Simulation summary

We ran DFT (r2SCAN) on V6SnPb (space group Pm-3) and found that its ΔHf is 0.0 eV atom⁻¹.

We ran DFT (PBEsol) on ordered Hf0.5Zr0.5TiCrRu (space group P-4m2) and found that its ΔHf is -0.2 eV atom⁻¹.

When Ga2Al3N4P (space group I-4m2) is calculated with PET-OMAD-S (machine-learned potential), the ΔHf is -0.9 eV atom⁻¹.

We ran DFT (PBEsol) on Cs4TlAs3 (space group Pmm2) and found that its ΔHf is -0.4 eV atom⁻¹.

When ordered Hg0.25Cd0.75Se0.5Te0.5 (space group R3m) is calculated with SOGGA, the ΔHf is -0.3 eV atom⁻¹.

When SnCd3Se4 (space group I4/mmm) is calculated with DFT (PBEsol), the ΔHf is -0.5 eV atom⁻¹.

When CaInF6 (space group Fm-3m) is calculated with DFT (LDA), the ΔHf is -2.8 eV atom⁻¹.

When CuAu5 (space group P2/m) is calculated with DFT (r2SCAN) (remark: doubtful: it includes the strain energy of another functional's geometry), the ΔHf is 0.0 eV atom⁻¹.

When Cs2AgRhF6 (space group Fm-3m) is calculated with WC, the ΔHf is -2.2 eV atom⁻¹.

We ran PET-OMat-S (machine-learned potential) on AuRhS2 (space group P2/c) and found that its ΔHf is -0.4 eV atom⁻¹.

When AgNaIn2Te4 (space group I-42m) is calculated with DFT (r2SCAN), the ΔHf is -0.5 eV atom⁻¹.

We ran rVV10 on C42H24N16S2 (space group P-1) and found that its ΔHf is 0.1 eV atom⁻¹.